Calculated properties

| Compound | Symmetry | System | Method | 4ph share of heat-carrying phonon scattering at T = 300 K in HSE06 [%] | Λ_50 at 300 K (phonon BTE, HSE06) [nm] |
|---|---|---|---|---|---|
| dimolybdenum trioxide (Mo2O3) | P6322 | temperature: 300 | HSE06 | 8 | 27.2 |
| molybdenum(IV) oxide (MoO2) | Fm-3m | temperature: 300 | HSE06 | 2 | 66.3 |